DFT results

We ran r2SCAN ΔSCF on r2SCAN+rVV10 geometries on a surface Pt atom (bonded to 2 H and 9 Pt; 0.1 Å above the adsorbate-free surface's top heavy atom; one of 2 alike) beside reacted SiH3(NiPr2) (split into C6H14NSi (on Pt) and 3 × H (on Pt)) on bare Pt(111) (coverage 0.94 per nm²) (remark: its lab check passed, but had no case like this; other products may be lower) and found that its Pt 4f7/2 binding energy (referenced to the Fermi level, calibrated to one measured line) is 71.02 eV, its Pt 4f7/2 core-level shift with respect to the substrate line is -0.04 eV, its Pt 4f7/2 BE shift from the substrate line (initial-state part only) is -0.33 eV and its final-state (screening) contribution to the Pt 4f7/2 binding energy shift from the substrate line is 0.29 eV.